Computed values

With CCSD(T)//PBE0-D3(BJ), we obtain for the gas-phase reaction BF3 → BF2 + F (remark: not checked against measurements) a BDE at 298 K of 710.5 kJ/mol.
Calculations on F hopping between interstitial positions in cubic Al₃Sc (#221) with RPBE on rescaled r²SCAN geometries (remark: not checked against measurements) yield an activation barrier for 3D migration neglecting zero-point vibrational energy of 0.51 eV and an activation energy for three-dimensional migration including r2SCAN zero-point energy of 0.50 eV.
Calculations on W(110) bearing a Cp adlayer (in-plane cell area 1.78 nm²) with optB88-vdW//rev-vdW-DF2 (remark: not checked against measurements) yield a mean formation energy per adsorbate at 3.9 per nm², against CH₄(g) and H₂(g) of 4.21 eV.
With r²SCAN, we obtain for the N vacancy in β-Si₃N₄ (#176) (most stable geometry for each charge state) (remark: not checked against measurements) a relaxation volume in charge state -1 with the Fermi level at the valence band maximum of -2.6 Å³, a charge-state -1 relaxation volume, Fermi level pinned to the conduction band edge of -4.9 Å³, a slope of defect formation energy vs. (001) biaxial tensile strain, charge state -1, Fermi level at VBM of 283 meV/%, a rate of change of the formation energy with uniaxial-stress tensile strain along [100], q = -1, Fermi energy at the valence band edge, lowest value over orientations of 17 meV/% and a maximum strain derivative of the defect formation energy over orientations, uniaxial tension along [100], charge state -1, Fermi level at the VBM of 148 meV/%.
Calculations on TiO₂ (anatase, 16 f.u.) with 2 of the Ti sites occupied by Nd and 1 of the O sites vacant (stress-free P1 structure, lowest-energy arrangement identified) with r²SCAN+rVV10 (remark: not checked against measurements) yield an effective number of neighbours coordinating titanium of 5.5, a max. Ti displacement from ideal site of 0.46 Å and a max. O displacement from ideal site of 0.79 Å.
With PBE0-D3(BJ)//ωB97X-D3(BJ), we obtain for the formation of the CH₃⁺/CHF₂O⁻ ion pair in electron collisions with free CHF₂OCH₃ molecules (parent molecule: difluoromethyl methyl ether) (remark: not checked against measurements) a thermochemical threshold at 0 K of 10.18 eV.
Calculations on gaseous SiF3(NHMe) (name: trifluoro(methylamino)silane) with ωB97X-D3(BJ) yield a zero-point vibrational energy of 1.761 eV.
Calculations on aniline adsorbed on fluorinated monoclinic HfO2(001), with 7.6 bridging F per nm² (molecular adsorbate, areal density 0.95 nm⁻²) with r²SCAN+rVV10 (remark: one of several forms of this termination; the surface is metastable, as it has a lower form) yield a surface deformation energy of 0.25 eV, an adsorbate preparation energy of 0.07 eV, an interaction energy between the deformed adsorbate and the deformed surface of -1.95 eV and a nonlocal dispersion contribution to the adsorption energy of -0.43 eV.
Calculations on cubic Li₂PtSb (#216) with RPBE + Boltzmann transport with electron-phonon scattering (remark: the same calculation in r2SCAN missed its lab check) yield a phonon-limited electrical resistivity at 295 K of 21.7 uOhm cm and a phonon-limited electron mean free path at 295 K, calculated as ρλ divided by the phonon-limited resistivity of 5.51 nm.
Calculations on interstitial Ta in rutile SnO2 (P42/mnm) (in the growth that favours it most, with chemical potentials relative to the elements of -3.92 eV for Ta) with r²SCAN with HSE06 band edges + a hydrogenic model with r²SCAN's band mass (remark: a lower state may be missing; not checked against measurements) yield a defect formation energy at the valence band maximum (q = +2) of -0.28 eV, a defect formation energy at the valence band maximum (q = +1) of 2.48 eV and a defect formation energy at the valence band maximum (q = 0) of 5.30 eV.
Calculations on the gas-phase reaction HfCl4 + HF → HfFCl3 + HCl with r²SCAN-D4//PBE0-D3(BJ) (remark: not checked against measurements; the reactants first form a complex; the barrier from the reactants' complex may be much higher) yield an enthalpy of activation, ΔH‡, at T = 298 K for a single step, with separated reactants as the zero of enthalpy of -12.1 kJ/mol.
Calculations on B on Si's site at the quadruple Shockley stacking fault (4,4) on (0001) in SiC (P63mc) (4H polytype, Zhdanov numbers counted towards the Si face, charge -1, relative to its hexagonal site in the bulk on the polar fault's lower-energy side) with HSE06 on r²SCAN geometries (VASP) (remark: not checked against measurements; uncertain by about 0.01 eV from the potential step across the fault) yield a site energy E_site in hexagonal (ABA) stacking at a distance of 0.9 Å from the central plane of the fault in the anion-face direction of 0.130 eV, a segregation energy in a cubic-stacked layer 1.6 Å from the fault centre towards the cation face of 0.166 eV and a segregation energy in a cubic-stacked layer 4.1 Å from the fault centre towards the cation face of 0.109 eV.